With r2SCAN+rVV10 with HSE06 band edges, we obtain for nitrogen replacing selenium (N_Se) in cristobalite-like GeSe₂ (space group I4̄2d) (remark: further charges may be stable) an acceptor ionization energy (0/-1) of 0.55 eV and a transition level ε(0/-1) measured down from the CBM of 1.82 eV.
With DFT-HSE06, we obtain for the hydrogen interstitial (Hᵢ) in B2 Ba2 Ca1 O6 (space group C2/m) a transition level ε(+1/-1) measured from the VBM of 3.60 eV and a transition level ε(+1/-1) measured down from the CBM of 2.30 eV.